First-principles data

| Formula | Space group | Functional | Remark | TO phonon at Γ [cm⁻¹] | measured |
|---|---|---|---|---|---|
| NaCl-type BaSe | - | BEEF-vdW | - | 99.0 | zone-centre TO phonon 100 cm⁻¹ |
| trigonal RbFeMo2O8 | P-3m1, trigonal | r²SCAN+D3 | D3 may have made this false; the highest polar mode's | 964 | - |